{"compound": "orthorhombic Pb₂Ta₂O₇ (lead pyrotantalate)", "space_group": "Cmc2₁", "system": "nonmagnetic calculation", "method": "DFT-r2SCAN", "volume [Å³/atom]": 14.2}
{"compound": "MgCd2As2", "space_group": "P42/nmc", "method": "r²SCAN+rVV10", "modulus of rigidity [GPa]": 23, "E-modulus [GPa]": 60}
{"compound": "triclinic Ag₃HSe₂O₈", "space_group": "P1̄", "method": "DFT-r2SCAN", "magnetic moment [μ_B/atom]": 0.00}
{"compound": "orthorhombic GaTh₂Si₃", "space_group": "Imm2", "method": "DFT-r2SCAN", "density [g/cm^3]": 8.16, "cohesion energy [eV atom⁻¹]": 5.42, "density of states at the Fermi level [per eV per atom]": 0.609}
{"compound": "cubic GaTcPa₂", "space_group": "Fm3̄m", "method": "DFT-r2SCAN", "volume [Å³/atom]": 20.9}
{"compound": "triclinic NbRuO₅", "space_group": "P1̄", "method": "r²SCAN+rVV10", "largest atomic magnetic moment [Bohr magnetons]": 1.28, "μ_0M [T]": 0.00, "ferromagnetic stabilization energy relative to the lowest competing magnetic order [meV per magnetic atom]": -111}
{"compound": "monoclinic HfSc₂N", "space_group": "C2/m", "method": "DFT-r2SCAN", "density [g/cm^3]": 6.56, "energy relative to competing phases [meV atom⁻¹]": 155, "cohesion energy [eV atom⁻¹]": 5.75, "density of states at the Fermi level [per eV per atom]": 0.87}
{"compound": "orthorhombic CdTiRbAs₂", "space_group": "Pbcm", "method": "DFT-r2SCAN", "remark": "the magnetic order is undecided", "largest atomic magnetic moment [Bohr magnetons]": 0.85, "μ_0M [T]": 0.09, "magnitude of the spin polarisation of the Fermi-level density of states [%]": 91, "ferromagnetic stabilization energy relative to the lowest competing magnetic order [meV per magnetic atom]": 0.0}
{"compound": "cubic AlCuMn₂", "space_group": "Fm3̄m", "method": "r²SCAN, by a search for non-collinear orders", "net magnetic moment (non-collinear calculation) [μB per formula unit]": 4.73}
{"compound": "monoclinic VGa₂CoTe₆", "space_group": "P2₁/m", "method": "r²SCAN+rVV10", "volume [Å³/atom]": 28.1}
{"compound": "orthorhombic Al₂ZnSi₂", "space_group": "Pmma", "method": "DFT-r2SCAN", "volume [Å³/atom]": 17.4}
{"compound": "orthorhombic CoMn₂Ge₂", "space_group": "Pnma", "method": "DFT-r2SCAN", "magnetic moment [μ_B/atom]": 1.54}
{"compound": "WReCo2", "space_group": "Amm2", "system": "double counting: fixed, bands: pbesol, kelvin: 600", "method": "PBEsol+DMFT at 600 K with a fixed double counting", "magnetic-ion contribution to the states at the poorer edge of the DMFT gap (0 if there is no gap or a wide band sets it) [%]": 0.00}
{"compound": "Cu4GeO4", "space_group": "C2/m", "method": "DFT-r2SCAN", "density [g/cm^3]": 6.46, "energy relative to competing phases [meV atom⁻¹]": 33, "cohesion energy [eV atom⁻¹]": 4.34, "density of states at the Fermi level [per eV per atom]": 0.04}
{"compound": "triclinic VCrO₃", "space_group": "P1", "method": "r²SCAN+U", "remark": "the magnetic order is undecided", "largest atomic magnetic moment [Bohr magnetons]": 2.44, "μ_0M [T]": 0.23, "ferromagnetic stabilization energy relative to the lowest competing magnetic order [meV per magnetic atom]": -21}
{"compound": "CuZrO3", "space_group": "Pnma", "method": "DFT-r2SCAN", "density [g/cm^3]": 6.45, "energy relative to competing phases [meV atom⁻¹]": 153, "cohesion energy [eV atom⁻¹]": 6.02}
{"compound": "triclinic AsSe₂", "space_group": "P1̄", "method": "r²SCAN+rVV10", "formation energy [eV atom⁻¹]": -0.08}
{"compound": "orthorhombic AlIrMn₆(100) surface", "space_group": "Amm2", "method": "DFT-r2SCAN", "surface energy [J m-2]": 1.71}
{"compound": "tetragonal PtSiO₄", "space_group": "I4₁md", "method": "DFT-HSE06", "HSE06 Young's modulus [GPa]": 331, "G_HSE06 [GPa]": 126, "K_0 [GPa]": 288}
{"compound": "rhombohedral ReCaO₃", "space_group": "R3̄c", "method": "DFT-r2SCAN", "formation energy [eV atom⁻¹]": -2.29}
{"compound": "triclinic NbSn₂Te₆", "space_group": "P1", "method": "r²SCAN+rVV10", "volume [Å³/atom]": 30.9}
{"compound": "orthorhombic WSc₂N₄", "space_group": "Pnma", "method": "PET-MAD, harmonic, on a structure that the potential relaxed and DFT didn't", "frequency of the softest zone-centre optic mode with a machine-learning interatomic potential (negative when imaginary) [cm-1]": 71, "highest Γ-point phonon frequency without LO-TO splitting (machine-learning potential) [cm-1]": 913, "minimum phonon frequency over cell-doubling q-points with a machine-learned interatomic potential (negative values denote imaginary frequencies) [cm-1]": 50, "imaginary soft-mode frequency from an ML potential (most negative value, 0 if none) [cm-1]": 0, "MLIP maximum phonon frequency [cm-1]": 923, "average vibrational frequency calculated with a machine-learned force field [cm-1]": 400}
{"compound": "triclinic Mn₂Li₆ON₂S", "space_group": "P1̄", "method": "DFT-r2SCAN", "modulus of rigidity [GPa]": 37, "E-modulus [GPa]": 91}
{"compound": "tetragonal CuPd₅V₄", "space_group": "P4/m", "method": "DFT-PBEsol", "K_0 [GPa]": 213}